Formula; Space group; System; Method; Remark; Step-edge binding energy E_b (most favourable terrace site to most favourable step site, positive for attraction to the step) [eV]; Change in step energy per unit length on moving Co from the terrace to the step [meV/Å]; log10 of the step-to-terrace site occupancy ratio (most stable site of each, dilute Boltzmann estimate at 25 °C); log10 of the step-to-terrace site occupancy ratio (most stable site of each, dilute Boltzmann estimate at 200 °C); log10 of the step-to-terrace site occupancy ratio (most stable site of each, dilute Boltzmann estimate at 400 °C)
Cu (copper); Fm3̄m; Co impurity on the (111) surface, close-packed A step (square microfacet), unreconstructed vicinal (557) surface, terrace width 12.4 Å, one Co per 7.6 Å of step length; LDA on rescaled PBEsol geometries; the same calculation in r2SCAN+rVV10 missed its lab check; 0.07; -10; 1.2; 0.8; 0.5